First-principles data

When an oxygen divacancy in ordered Hf₀.₅Zr₀.₅O₂ in Pc (polar orthorhombic phase, Hf and Zr in alternate (001) planes, charge +1, spin 1/2, on the O site with 1 Hf and 2 Zr at a mean 2.11 Å and the O site with 2 Hf and 2 Zr at a mean 2.19 Å, about C1 symmetry, nucleus: Zr with 6 O at 2.10 to 2.21 Å, with the most spin) is calculated with PBEsol on HSE06 geometries (remark: the isotropic part lacks core polarization), the ⁹¹Zr anisotropic hyperfine coupling constant b (A∥ = a + 2b) is -13.7 MHz.
When an oxygen–zirconium divacancy in m-zirconia (charge -3, spin 1/2, on the O site with 3 Zr at a mean 2.09 Å, about C1 symmetry, nucleus: Zr with 7 O at 2.06 to 2.28 Å, 3.39 Å from the atom with the most spin) is calculated with PBEsol on HSE06 geometries (remark: hardly checked against measurements for such a metal; the orbital term is left out, and may be large; the isotropic part lacks core polarization), the ⁹¹Zr anisotropic hyperfine coupling constant b (A∥ = a + 2b) is 0.59 MHz.